First-principles data

Li<sub>4</sub>YTaO<sub>6</sub> in C2, +1.6% [100] uniaxial strain by PBE0@PBE -> theoretical E<sub>g</sub> 6.59 eV
Co<sub>9</sub>Mn<sub>5</sub> in P3m1 by PBE (remark: doubtful) -> theoretical E<sub>g</sub> 0.00 eV
C2Ge3Si7 in Cm by LDA -> theoretical E<sub>g</sub> 0.00 eV
Al<sub>2</sub>TaNbO<sub>8</sub> in Cm, +2% isotropic strain within the (010) plane by PBE -> theoretical E<sub>g</sub> 3.69 eV
CsScCl4 in P42/nmc by PBE -> theoretical E<sub>g</sub> 4.62 eV
In4Ga2P3As3 in Cm, +1.8% shear strain between [001] and [010] by AM05 -> theoretical E<sub>g</sub> 0.26 eV
MoCr<sub>2</sub>Si<sub>6</sub> in C222, -1.6% isotropic strain within the (001) plane by PBEsol -> theoretical E<sub>g</sub> 0.24 eV
InVC2 in P63mc by PBEsol -> theoretical E<sub>g</sub> 0.59 eV